First-principles data

With DFT (PBEsol), we obtain for tetragonal TiTaRu$_2$ (P4/mmm, No. 123) ([001] axis strained uniaxially by -1%) a volume of 14.8 Å³/atom.